Relaxed structures from a DFT study of these cases:
- interstitial Cl in CoSi (P213)
- a neutral Co vacancy in CoSi (P213)
- Cl trapped at a vacancy of Co in CoSi (P213)
- a neutral Si vacancy in CoSi (P213)
- Cl trapped at a vacancy of Si in CoSi (P213)
- Cl migration by the interstitial mechanism in CoSi (P213)

They can include metastable forms, forms that only their symmetry keeps from distorting, and reference structures, such as a clean host or a free molecule. Many lattices were held, and may come from another functional. Learned potentials proposed many of the starting structures, and made any amorphous part.

A supercell (1 Cl, 64 Co and 64 Si atoms), relaxed in r2SCAN:
129
Lattice="8.7669 0 8.7669 0 8.7669 8.7669 0 -8.7669 8.7669" pbc="T T T"
Co 1.552 -0.635 2.838
Si 0.642 1.496 2.949
Co 0.635 -3.739 5.014
Si 1.508 -1.507 5.063
Co 0.636 0.616 5.061
Si 1.501 2.804 5.206
Co 3.749 -1.548 5.934
Si 2.89 0.674 5.909
Co 1.533 -5.022 7.145
Si 0.687 -2.852 7.221
Co 1.552 -0.637 7.208
Co 5.956 -0.631 7.222
Co 1.553 3.746 7.244
Si 0.675 1.5 7.276
Si 5.097 1.517 7.272
Si 0.684 5.89 7.281
Co 2.846 -2.797 8.089
Si 3.716 -0.647 8.062
Co 2.833 1.56 8.126
Si 3.697 3.7 8.093
Si 0.935 -6.088 8.967
Co 0.64 -8.172 9.434
Co 4.995 -3.739 9.405
Co 0.525 -3.615 9.36
Si 5.914 -1.49 9.45
Si 1.458 -1.436 9.393
Co 0.635 0.661 9.406
Co 5.056 0.675 9.393
Co 0.639 5.024 9.417
Si 1.511 2.882 9.456
Si 5.882 2.884 9.452
Si 1.517 7.23 9.461
Co 4.05 -6.201 10.338
Cl 2.322 -5.302 10.27
Si 2.796 -3.273 10.26
Co 8.135 -1.547 10.32
Co 3.803 -1.408 10.306
Si 2.876 0.717 10.266
Si 7.247 0.68 10.284
Co 3.743 2.839 10.319
Si 2.875 5.064 10.276
Co 5.955 -5.016 11.608
Si 5.062 -2.891 11.625
Co 1.563 -0.649 11.581
Co 5.934 -0.64 11.602
Si 0.695 1.503 11.623
Si 5.061 1.506 11.639
Co 1.55 3.746 11.594
Co 5.904 3.754 11.613
Si 0.685 5.892 11.643
Si 0.646 -2.862 11.668
Si 5.053 5.887 11.654
Co 1.394 -5.028 11.995
Co 2.85 -7.228 12.546
Si 3.767 -5.112 12.532
Co 2.845 -2.868 12.487
Co 7.214 -2.828 12.494
Si 3.699 -0.672 12.472
Si 8.079 -0.686 12.467
Co 2.828 1.549 12.497
Co 7.184 1.529 12.524
Si 3.692 3.7 12.462
Co 2.829 5.935 12.509
Si 3.707 8.069 12.468
Si 7.977 3.701 12.56
Co 0.651 0.608 13.738
Co 5.036 -8.147 13.828
Si 5.905 -5.896 13.834
Co 0.605 -3.715 13.85
Co 5.028 -3.731 13.799
Si 1.51 -1.53 13.818
Si 5.884 -1.509 13.819
Co 5.025 0.637 13.785
Si 1.504 2.875 13.797
Si 5.876 2.867 13.84
Co 5.021 5.023 13.799
Si 5.89 7.251 13.853
Si 7.239 -3.678 14.621
Si 2.891 0.663 14.633
Si 2.88 5.075 14.634
Co 3.759 -5.952 14.727
Co 8.123 -5.922 14.676
Si 2.868 -3.714 14.663
Co 3.728 -1.57 14.669
Co 8.117 -1.547 14.687
Si 7.249 0.675 14.657
Co 3.745 2.817 14.664
Co 8.091 2.821 14.741
Si 7.244 5.081 14.682
Si 0.684 1.367 15.851
Co 5.898 -5.02 15.965
Si 5.045 -2.874 16.015
Co 1.564 -0.684 15.969
Co 5.933 -0.659 15.957
Si 5.076 1.493 16.016
Co 5.946 3.747 15.978
Si 5.076 5.903 16.032
Si 3.744 3.697 16.744
Si 7.962 -4.925 16.762
Si 3.706 -0.709 16.824
Si 8.07 -0.676 16.834
Co 2.838 1.518 16.835
Co 7.285 -7.183 16.892
Co 2.839 -2.842 16.896
Co 7.175 -2.791 16.857
Co 7.225 1.537 16.879
Si 8.091 3.703 16.856
Co 7.211 5.938 16.904
Si 8.093 8.067 16.854
Co 5.075 0.564 18.115
Co 5.015 -3.741 18.174
Si 5.886 -1.529 18.223
Si 5.993 2.899 18.184
Si 2.909 0.608 19.002
Si 7.267 0.672 19.035
Si 7.256 5.078 19.042
Si 7.219 -3.673 19.054
Co 3.744 -1.567 19.086
Co 8.106 -1.542 19.087
Co 8.135 2.834 19.086
Co 8.05 -5.915 19.16
Co 5.953 -0.68 20.379
Si 5.16 1.413 20.491
Si 8.086 -0.703 21.229
Si 8.087 3.701 21.224
Co 7.194 -2.826 21.299
Co 7.249 1.536 21.285
Si 7.267 0.678 23.418
Co 8.13 -1.557 23.476

A supercell (1 Cl, 64 Co and 64 Si atoms), relaxed in r2SCAN:
129
Lattice="8.7669 0 8.7669 0 8.7669 8.7669 0 -8.7669 8.7669" pbc="T T T"
Co 1.471 -0.617 2.783
Si 0.618 1.528 2.894
Si 3.27 -0.592 4.031
Co 0.639 -3.748 5.018
Co 0.644 0.62 5.037
Si 1.404 -1.589 5.12
Si 1.484 2.885 5.096
Co 3.741 -1.538 5.957
Si 2.857 0.773 5.993
Co 1.546 -5.018 7.196
Co 1.554 -0.646 7.223
Co 5.932 -0.642 7.214
Co 1.541 3.731 7.23
Si 0.688 -2.884 7.265
Si 0.672 1.502 7.282
Si 5.068 1.524 7.283
Si 0.671 5.867 7.262
Co 2.845 -2.832 8.107
Si 3.706 -0.681 8.091
Si 3.695 3.711 8.092
Co 2.835 1.567 8.15
Co 0.558 -8.1 9.372
Si 1.467 -5.859 9.414
Co 5.018 -3.75 9.401
Co 0.66 -3.748 9.391
Si 1.551 -1.504 9.436
Si 5.883 -1.508 9.444
Co 0.663 0.64 9.412
Co 5.02 0.645 9.409
Co 0.619 5.01 9.402
Si 1.428 7.261 9.397
Si 1.496 2.873 9.458
Si 5.885 2.88 9.451
Co 3.724 -5.94 10.325
Si 2.881 -3.695 10.26
Co 3.752 -1.552 10.312
Co 8.095 -1.555 10.309
Si 2.888 0.695 10.279
Si 7.226 0.691 10.269
Co 3.744 2.841 10.313
Si 2.851 5.024 10.252
Co 1.547 -5.037 11.582
Co 5.944 -4.955 11.617
Si 0.729 -2.908 11.642
Si 5.07 -2.851 11.644
Co 1.607 -0.649 11.596
Co 5.927 -0.635 11.596
Si 0.699 1.5 11.643
Si 5.064 1.513 11.644
Co 1.546 3.742 11.601
Co 5.943 3.724 11.594
Si 5.117 5.839 11.639
Si 0.677 5.888 11.624
Co 2.769 -7.151 12.544
Si 3.645 -4.983 12.486
Co 2.845 -2.821 12.507
Co 7.215 -2.824 12.511
Si 3.718 -0.678 12.464
Si 8.057 -0.681 12.463
Co 7.205 1.545 12.519
Co 2.844 1.559 12.504
Si 3.704 3.706 12.457
Si 8.094 3.674 12.473
Co 2.84 5.965 12.483
Co 0.661 -3.762 13.812
Co 5.035 -3.729 13.797
Si 5.891 -1.503 13.832
Co 5.028 0.641 13.788
Co 0.673 0.665 13.811
Si 1.516 2.884 13.825
Si 5.892 2.879 13.83
Co 5.032 5.018 13.793
Si 5.913 7.239 13.85
Co 5.021 -8.08 13.878
Si 5.939 -5.852 13.906
Si 1.546 -1.524 13.861
Si 2.88 0.692 14.645
Si 2.886 5.068 14.644
Co 3.745 -5.897 14.716
Co 8.128 -5.926 14.684
Si 2.877 -3.697 14.665
Si 7.259 -3.698 14.653
Co 3.752 -1.551 14.69
Co 8.097 -1.551 14.712
Si 7.258 0.679 14.664
Co 3.743 2.848 14.681
Co 8.121 2.809 14.719
Si 7.274 5.039 14.679
Co 5.93 -5.012 16.009
Si 5.068 -2.875 16.022
Co 1.519 -0.634 15.966
Co 5.944 -0.645 15.983
Si 0.661 1.518 16.005
Si 5.072 1.518 15.976
Co 5.934 3.728 15.986
Si 5.075 5.879 16.023
Si 8.082 -5.074 16.841
Si 3.647 -0.699 16.779
Co 2.798 1.589 16.84
Si 3.699 3.704 16.832
Si 8.054 8.076 16.836
Co 7.203 -7.209 16.881
Co 2.799 -2.866 16.863
Co 7.248 -2.868 16.861
Si 8.1 -0.697 16.851
Co 7.201 1.531 16.926
Si 8.067 3.68 16.861
Co 7.205 5.926 16.89
Co 4.916 0.649 18.034
Co 5.038 -3.717 18.176
Si 5.972 -1.554 18.159
Si 5.871 2.863 18.238
Co 3.605 -1.646 18.905
Si 2.64 0.819 18.945
Si 7.284 -3.714 19.043
Co 8.228 -1.619 19.033
Si 7.255 5.073 19.029
Co 8.106 -5.936 19.072
Si 7.312 0.664 19.055
Co 8.122 2.833 19.093
Cl 4.646 -0.249 19.986
Co 6.412 -0.914 20.433
Si 5.029 1.836 20.658
Si 8.086 3.701 21.228
Co 7.327 -2.924 21.333
Si 8.321 -0.768 21.303
Co 7.205 1.531 21.268
Si 7.27 0.669 23.409
Co 8.153 -1.579 23.484

A supercell (1 Cl, 64 Co and 64 Si atoms), relaxed in r2SCAN:
129
Lattice="8.7669 0 8.7669 0 8.7669 8.7669 0 -8.7669 8.7669" pbc="T T T"
Si 0.411 1.782 2.6
Cl 1.577 0.616 3.766
Co 0.637 -3.796 5.045
Si 1.538 2.966 5.14
Si 1.474 -1.652 5.18
Co 0.411 0.539 5.367
Co 3.722 -1.529 5.912
Si 2.989 0.719 6.034
Co 1.555 -5.036 7.214
Co 1.578 -0.657 7.248
Co 5.928 -0.642 7.217
Si 0.674 5.885 7.247
Si 0.676 -2.902 7.284
Si 5.094 1.517 7.285
Si 0.695 1.55 7.345
Co 1.549 3.77 7.259
Co 2.835 -2.835 8.118
Si 3.712 -0.702 8.109
Si 3.693 3.714 8.115
Co 2.855 1.555 8.178
Si 1.452 7.187 9.314
Co 0.669 -8.118 9.426
Si 1.534 -5.872 9.434
Co 0.652 -3.74 9.416
Co 5.016 -3.74 9.399
Co 0.643 0.633 9.421
Co 5.024 0.638 9.418
Si 5.836 2.88 9.425
Co 0.615 5.001 9.392
Si 1.515 -1.509 9.458
Si 5.884 -1.512 9.451
Si 1.51 2.877 9.472
Co 3.757 -5.933 10.295
Si 2.87 -3.697 10.265
Co 3.74 -1.555 10.322
Co 8.105 -1.565 10.316
Si 2.882 0.681 10.292
Si 7.244 0.659 10.255
Co 3.74 2.835 10.333
Si 2.863 5.091 10.28
Co 1.654 7.782 11.368
Co 1.544 -5.043 11.626
Co 5.958 -5.009 11.573
Si 0.689 -2.872 11.639
Si 5.075 -2.864 11.632
Co 1.556 -0.641 11.602
Co 5.907 -0.639 11.603
Si 0.69 1.503 11.647
Si 5.065 1.511 11.646
Co 1.559 3.729 11.6
Co 5.933 3.734 11.609
Si 5.094 5.866 11.633
Si 0.642 5.804 11.652
Si 3.773 -4.93 12.409
Si 3.845 7.969 12.432
Co 7.189 -2.875 12.506
Co 2.829 -2.822 12.501
Si 7.995 -0.758 12.495
Si 3.694 -0.683 12.466
Co 2.834 1.548 12.513
Co 7.236 1.523 12.501
Si 3.701 3.692 12.472
Si 8.065 3.716 12.491
Co 2.85 5.901 12.535
Co 3.176 -6.984 12.611
Co 5.057 -8.152 13.807
Si 5.868 -5.897 13.821
Co 0.646 -3.714 13.789
Co 5.038 -3.726 13.804
Si 1.509 -1.501 13.832
Si 5.875 -1.513 13.841
Co 0.645 0.636 13.791
Co 5.015 0.649 13.786
Si 1.512 2.857 13.839
Si 5.89 2.884 13.827
Co 5.027 5.032 13.792
Si 5.919 7.247 13.852
Co 8.125 -5.95 14.697
Si 2.884 -3.682 14.663
Si 7.246 -3.732 14.65
Co 8.085 -1.622 14.721
Co 3.739 -1.546 14.696
Si 2.875 0.684 14.65
Si 7.124 0.74 14.729
Co 3.748 2.828 14.697
Co 8.126 2.854 14.715
Si 2.895 5.04 14.669
Si 7.261 5.076 14.662
Co 3.764 -5.892 14.772
Co 5.923 -5.026 15.979
Si 5.071 -2.878 16.028
Co 5.919 -0.654 15.996
Co 1.544 -0.636 15.972
Si 0.681 1.504 16.022
Si 5.056 1.518 16.032
Co 5.933 3.751 15.974
Si 5.062 5.898 16.019
Si 8.08 -5.042 16.793
Si 3.706 -0.691 16.831
Si 8.09 -0.671 16.826
Si 3.705 3.698 16.841
Si 8.075 8.09 16.846
Co 7.225 -7.226 16.89
Co 2.847 -2.845 16.876
Co 7.219 -2.829 16.88
Co 2.831 1.547 16.863
Co 7.202 1.577 16.915
Si 8.069 3.706 16.852
Co 7.208 5.944 16.89
Co 5.068 0.644 18.147
Co 5.021 -3.731 18.176
Si 5.925 -1.5 18.203
Si 5.894 2.891 18.211
Co 7.978 -5.785 18.934
Si 7.235 -3.643 19.037
Co 3.815 -1.571 19.042
Si 2.95 0.655 18.951
Si 7.282 0.683 19.039
Si 7.253 5.065 19.026
Co 8.143 -1.547 19.082
Co 8.132 2.827 19.089
Co 5.988 -0.662 20.361
Si 5.155 1.498 20.367
Si 8.102 -0.689 21.236
Si 8.082 3.677 21.234
Co 7.228 -2.832 21.279
Co 7.23 1.549 21.283
Si 7.268 0.678 23.425
Co 8.132 -1.548 23.471

A supercell (1 Cl, 63 Co and 64 Si atoms), relaxed in r2SCAN:
128
Lattice="8.7669 0 8.7669 0 8.7669 8.7669 0 -8.7669 8.7669" pbc="T T T"
Si 0.719 1.663 2.82
Cl 1.32 -0.735 3.51
Co 0.643 -3.775 5.045
Co 0.635 0.701 4.979
Si 1.528 2.908 5.07
Si 1.55 -1.752 5.389
Co 3.748 -1.543 5.899
Si 2.889 0.708 5.899
Co 1.546 -5.035 7.218
Co 1.55 -0.613 7.249
Co 5.924 -0.644 7.203
Co 1.55 3.75 7.218
Si 0.626 -2.917 7.331
Si 0.69 1.526 7.264
Si 5.072 1.51 7.266
Si 0.683 5.902 7.262
Co 2.824 -2.834 8.104
Si 3.703 -0.684 8.08
Co 2.835 1.559 8.126
Si 3.695 3.706 8.087
Si 1.517 -5.868 9.444
Co 0.635 -3.741 9.425
Co 5.011 -3.743 9.388
Si 5.874 -1.511 9.427
Co 0.638 0.647 9.407
Co 5.023 0.639 9.402
Si 1.506 2.874 9.446
Si 5.882 2.874 9.449
Co 0.634 5.02 9.395
Si 1.531 7.295 9.45
Co 0.658 -8.13 9.451
Si 1.507 -1.504 9.455
Co 3.751 -5.925 10.316
Si 2.879 -3.688 10.258
Co 3.729 -1.555 10.303
Co 8.098 -1.586 10.306
Si 2.876 0.684 10.27
Si 7.286 0.662 10.288
Co 3.74 2.831 10.312
Si 2.861 5.084 10.279
Co 1.568 -4.978 11.597
Co 5.932 -5.021 11.595
Si 0.684 -2.86 11.649
Si 5.048 -2.885 11.633
Co 1.549 -0.639 11.597
Co 5.854 -0.648 11.569
Si 0.683 1.495 11.644
Si 5.059 1.51 11.634
Co 1.562 3.685 11.601
Co 5.938 3.731 11.6
Si 0.59 5.693 11.61
Si 5.076 5.872 11.635
Si 3.839 8.093 12.418
Co 2.871 -7.171 12.508
Si 3.711 -5.04 12.46
Co 7.2 -2.855 12.505
Co 2.828 -2.825 12.514
Si 3.679 -0.684 12.466
Co 2.837 1.539 12.513
Co 7.22 1.553 12.486
Si 3.713 3.676 12.46
Si 8.08 3.715 12.463
Co 2.856 5.866 12.491
Si 7.811 -0.685 12.551
Co 5.045 -8.108 13.801
Si 5.892 -5.888 13.838
Co 0.641 -3.737 13.793
Co 5.026 -3.739 13.796
Si 1.502 -1.505 13.84
Co 0.64 0.635 13.799
Co 5.025 0.636 13.787
Si 1.509 2.848 13.845
Si 5.899 2.866 13.833
Co 5.044 5.01 13.788
Si 5.912 7.259 13.831
Si 5.84 -1.535 13.86
Co 3.756 -5.919 14.705
Co 8.124 -5.937 14.71
Si 2.876 -3.693 14.662
Si 7.247 -3.708 14.665
Co 3.726 -1.551 14.708
Co 8.094 -1.543 14.726
Si 2.877 0.679 14.661
Si 7.244 0.707 14.673
Co 3.753 2.81 14.7
Co 8.134 2.831 14.692
Si 2.928 4.998 14.66
Si 7.265 5.068 14.654
Co 5.928 -5.025 15.989
Si 5.057 -2.876 16.037
Co 1.544 -0.634 15.983
Co 5.927 -0.638 15.99
Si 0.68 1.501 16.038
Si 5.063 1.503 16.037
Co 5.934 3.739 15.974
Si 5.063 5.887 16.009
Si 3.694 -0.677 16.849
Si 3.698 3.685 16.848
Si 8.08 3.7 16.839
Co 7.222 -7.227 16.905
Si 8.071 -5.078 16.856
Co 2.83 -2.83 16.89
Co 7.203 -2.838 16.897
Si 8.069 -0.677 16.861
Co 2.825 1.546 16.906
Co 7.218 1.557 16.89
Co 7.204 5.925 16.876
Si 8.075 8.075 16.863
Co 5.017 -3.736 18.176
Si 5.896 -1.504 18.215
Co 5.028 0.638 18.177
Si 5.885 2.875 18.211
Si 7.249 -3.69 19.043
Si 7.268 0.695 19.033
Si 7.222 5.055 19.006
Co 8.101 -5.9 19.063
Co 8.128 -1.551 19.084
Co 3.739 -1.539 19.092
Si 2.856 0.66 19.082
Co 8.124 2.834 19.08
Co 5.978 -0.643 20.351
Si 5.092 1.516 20.398
Si 8.095 -0.686 21.235
Si 8.069 3.662 21.246
Co 7.221 -2.831 21.27
Co 7.221 1.546 21.28
Si 7.265 0.684 23.433
Co 8.125 -1.547 23.472

A supercell (1 Cl, 64 Co and 63 Si atoms), relaxed in r2SCAN:
128
Lattice="8.7669 0 8.7669 0 8.7669 8.7669 0 -8.7669 8.7669" pbc="T T T"
Co 1.582 -0.673 2.852
Cl 0.842 1.345 3.037
Co 0.637 -3.75 5.028
Si 1.51 -1.546 5.102
Co 0.658 0.608 5.056
Si 1.545 2.938 5.139
Co 3.749 -1.559 5.943
Si 2.909 0.68 5.929
Co 1.55 -5.019 7.211
Co 1.552 -0.639 7.216
Co 5.933 -0.638 7.214
Co 1.554 3.764 7.247
Si 0.682 -2.878 7.261
Si 0.689 1.517 7.277
Si 5.068 1.508 7.261
Si 0.681 5.9 7.267
Co 2.828 -2.83 8.126
Si 3.699 -0.691 8.09
Co 2.835 1.553 8.133
Si 3.7 3.703 8.089
Co 0.642 -8.13 9.357
Si 1.481 -5.874 9.434
Co 0.637 -3.724 9.395
Co 5.018 -3.749 9.405
Co 0.641 0.64 9.408
Co 5.018 0.64 9.403
Si 5.881 2.889 9.443
Co 0.634 5.029 9.414
Si 1.498 7.26 9.448
Si 1.504 -1.505 9.455
Si 5.888 -1.504 9.456
Si 1.505 2.879 9.46
Co 3.742 -5.956 10.317
Si 2.872 -3.703 10.267
Co 3.74 -1.556 10.317
Co 8.124 -1.552 10.339
Si 2.875 0.684 10.275
Si 7.241 0.71 10.257
Co 3.739 2.832 10.315
Si 2.872 5.066 10.273
Co 1.553 -4.972 11.603
Co 5.928 -5.031 11.595
Si 0.679 -2.867 11.642
Si 5.057 -2.884 11.641
Co 1.549 -0.639 11.598
Co 5.923 -0.642 11.598
Si 0.684 1.506 11.644
Si 5.058 1.508 11.639
Co 1.55 3.742 11.601
Co 5.915 3.755 11.597
Si 0.673 5.873 11.649
Si 5.068 5.889 11.642
Si 8.065 3.716 12.441
Co 2.863 -7.235 12.542
Si 3.697 -5.064 12.459
Co 7.193 -2.864 12.515
Co 2.826 -2.829 12.517
Si 8.019 -0.757 12.505
Si 3.691 -0.686 12.461
Co 7.164 1.548 12.513
Co 2.83 1.552 12.508
Si 3.696 3.695 12.464
Co 2.829 5.935 12.511
Si 3.736 8.048 12.471
Co 5.022 -8.128 13.789
Si 5.891 -5.89 13.832
Co 0.638 -3.732 13.792
Co 5.015 -3.749 13.792
Si 1.501 -1.501 13.836
Si 5.875 -1.517 13.838
Co 0.638 0.642 13.79
Co 5.02 0.634 13.786
Si 1.506 2.875 13.835
Si 5.893 2.883 13.832
Co 5.021 5.024 13.788
Si 5.897 7.258 13.842
Co 3.749 -5.926 14.71
Co 8.125 -5.932 14.699
Si 2.878 -3.685 14.667
Si 7.254 -3.706 14.66
Co 8.116 -1.561 14.709
Co 3.738 -1.548 14.698
Si 2.876 0.689 14.652
Si 7.255 0.692 14.657
Co 3.746 2.833 14.7
Co 8.147 2.833 14.702
Si 2.881 5.06 14.659
Si 7.262 5.069 14.654
Co 5.924 -5.02 15.974
Si 5.065 -2.875 16.025
Co 1.556 -0.636 15.98
Co 5.939 -0.642 15.975
Si 0.682 1.511 16.018
Si 5.074 1.509 16.017
Co 5.939 3.745 15.978
Si 5.07 5.887 16.03
Si 8.068 -5.06 16.841
Si 3.707 -0.688 16.835
Si 3.695 3.695 16.849
Co 7.202 -7.214 16.874
Co 2.832 -2.825 16.899
Co 7.21 -2.824 16.884
Si 8.08 -0.682 16.851
Co 2.832 1.552 16.883
Co 7.221 1.555 16.888
Si 8.08 3.703 16.852
Co 7.211 5.939 16.899
Si 8.074 8.085 16.853
Co 5.014 -3.734 18.17
Si 5.896 -1.51 18.214
Co 5.053 0.635 18.153
Si 5.892 2.877 18.214
Co 8.065 -5.875 19.025
Si 7.25 -3.691 19.028
Si 2.946 0.645 18.98
Si 7.267 0.685 19.038
Si 7.254 5.065 19.04
Co 3.75 -1.559 19.076
Co 8.122 -1.549 19.085
Co 8.127 2.83 19.087
Co 5.94 -0.644 20.364
Si 5.083 1.501 20.4
Si 8.082 -0.685 21.233
Si 8.078 3.69 21.232
Co 7.209 -2.827 21.277
Co 7.215 1.549 21.277
Si 7.261 0.686 23.422
Co 8.124 -1.55 23.473
